Calculated properties

CHGNet 0.3.0 (machine-learned potential) predicts that matlockite (PbFCl) (space group P4/nmm) has a lowest optical phonon at the zone centre (negative if imaginary) of 44.48 cm⁻¹. PET-OMat-S (machine-learned potential) predicts that tetragonal ordered Ge0.2Si0.8C (space group I-4m2) has a lowest optical phonon at the zone centre (negative if imaginary) of 179.3 cm⁻¹. MACE-MPA-0 (machine-learned potential) gives Zn5MnSe2Te4 (space group Cm) a lowest optical phonon at the zone centre (negative if imaginary) of 45.65 cm⁻¹. PET-OMAD-S (machine-learned potential) gives Ti2W5 (space group Fmmm) a lowest optical phonon at the zone centre (negative if imaginary) of 36.76 cm⁻¹. PBE predicts that Be3MgS2Te2 (space group R3m) has a lowest optical phonon at the zone centre (negative if imaginary) of 56.49 cm⁻¹ and a mean electronic relative permittivity of 6.009. PET-OMat-S (machine-learned potential) gives monoclinic NiAgCu2 (space group P2/m) a lowest optical phonon at the zone centre (negative if imaginary) of 73.46 cm⁻¹. GFN1-xTB (tight binding) predicts that orthorhombic ordered AlP0.5As0.25Sb0.25 (space group Pmm2) has a lowest optical phonon at the zone centre (negative if imaginary) of 35.60 cm⁻¹. PBE gives cubic NiCu3 (space group Pm-3m) a lowest optical phonon at the zone centre (negative if imaginary) of 172.2 cm⁻¹. MACE-MPA-0 (machine-learned potential) gives hexagonal TiV (space group P-6m2) a lowest optical phonon at the zone centre (negative if imaginary) of -82.93 cm⁻¹. PBE+D3(BJ) predicts that hcp silver (space group P6_3/mmc) (biaxial ε∥ = -1.5%, (0001) plane) has a lowest optical phonon at the zone centre (negative if imaginary) of 71.59 cm⁻¹. PBE predicts that a sheet of SnSe2 (+2% biaxial strain in its plane) has a lowest optical phonon at the zone centre (negative if imaginary) of 102.9 cm⁻¹. PET-MAD-S 1.6 (machine-learned potential) predicts that SnGe2WO8 (space group Cmm2) has a lowest optical phonon at the zone centre (negative if imaginary) of 137.0 cm⁻¹. PET-OMat-S (machine-learned potential) predicts that trigonal ordered Li9Sn2.5Si1.5 (space group P3m1) has a lowest optical phonon at the zone centre (negative if imaginary) of 27.79 cm⁻¹. PET-OMAD-S+D3(BJ) (machine-learned potential) gives Cs2HF (space group R-3m) (-1.2% uniaxial strain along [0001]) a lowest optical phonon at the zone centre (negative if imaginary) of 50.28 cm⁻¹. r²SCAN+D3(BJ) gives trigonal ordered In0.25Ga0.75S (space group P3m1) a lowest optical phonon at the zone centre (negative if imaginary) of 22.33 cm⁻¹. PBEsol predicts that Sr2CaMoO6 (space group Fm-3m) has a lowest optical phonon at the zone centre (negative if imaginary) of -187.9 cm⁻¹, a mean electronic relative permittivity of 4.785, a long-wavelength refractive index (mean over directions) of 2.188 and a birefringence (extraordinary less ordinary index) of 0.000. SevenNet-l3i5 (machine-learned potential) predicts that RuW7 (space group Im-3m) has a lowest optical phonon at the zone centre (negative if imaginary) of 102.4 cm⁻¹. MACE-MPA-0+D3(BJ) (machine-learned potential) gives triclinic ordered Si0.5Ge1.5N2O (space group P1) a lowest optical phonon at the zone centre (negative if imaginary) of 141.5 cm⁻¹. AM05 gives rhombohedral magnesium tin nitride (space group R3m) a lowest optical phonon at the zone centre (negative if imaginary) of 118.5 cm⁻¹. r²SCAN+D3(BJ) predicts that tetragonal tantalum pentafluoride (space group I4/m) has a lowest optical phonon at the zone centre (negative if imaginary) of -95.23 cm⁻¹, a mean electronic relative permittivity of 2.331, a long-wavelength refractive index (mean over directions) of 1.527 and a birefringence (extraordinary less ordinary index) of -0.023. PET-OMat-S (machine-learned potential) predicts that WHfO4 (space group Cmmm) (remark: doubtful: it relaxed to a cell whose proportions differ from the given one's by over 8%) has a lowest optical phonon at the zone centre (negative if imaginary) of -365.4 cm⁻¹. MACE-MPA-0 (machine-learned potential) predicts that orthorhombic HfNbSiO6 (space group Imm2) has a lowest optical phonon at the zone centre (negative if imaginary) of -270.5 cm⁻¹. vdW-DF-C09 gives CuAu-I ordered In0.5Ga0.5As (+1.5% biaxial (001) strain at constant perpendicular cell length) a lowest optical phonon at the zone centre (negative if imaginary) of 59.48 cm⁻¹. SevenNet-0 (machine-learned potential) predicts that a sheet of Cd2ZnCl6 has a lowest optical phonon at the zone centre (negative if imaginary) of 38.25 cm⁻¹. vdW-DF-cx predicts that 1T-titanium diselenide (biaxial ε∥ = +1%, (0001) plane) has a lowest optical phonon at the zone centre (negative if imaginary) of 131.9 cm⁻¹. PET-OMAD-S (machine-learned potential) predicts that trigonal Hg6S3Te2Se (space group P31m) has a lowest optical phonon at the zone centre (negative if imaginary) of 16.27 cm⁻¹. PET-OMat-S (machine-learned potential) predicts that Mg4As2Te (space group P-6m2) has a lowest optical phonon at the zone centre (negative if imaginary) of -136.4 cm⁻¹. PBE predicts that monoclinic Na6ZnCd2 (space group C2/m) has a lowest optical phonon at the zone centre (negative if imaginary) of 24.46 cm⁻¹. SCAN gives 3C-silicon carbide (uniaxially strained by -1.5% along [001]) a lowest optical phonon at the zone centre (negative if imaginary) of 791.4 cm⁻¹. PBE+D3(BJ) predicts that indium phosphide (+3% biaxial (001) strain at constant perpendicular cell length) has a lowest optical phonon at the zone centre (negative if imaginary) of 271.8 cm⁻¹. GFN1-xTB (tight binding) predicts that orthorhombic ordered InP0.25As0.75 (space group Cmm2) (+3.6% biaxial (100) strain at constant perpendicular cell length) has a lowest optical phonon at the zone centre (negative if imaginary) of 39.93 cm⁻¹. Experiment gives unstrained Y2O3 (Ia-3) an electronic permittivity of 3.72 (square of refractive index). Experiment gives unstrained Y2O3 (cubic, Ia-3) a refractive index of 1.93 (at 589 nm). PBE gives rhombohedral yttrium oxide (space group R-3c) (+1.5% biaxial (0001) strain at constant perpendicular cell length) a lowest optical phonon at the zone centre (negative if imaginary) of 135.4 cm⁻¹, a mean electronic relative permittivity of 4.143, a long-wavelength refractive index (mean over directions) of 2.035 and a birefringence (extraordinary less ordinary index) of -0.062.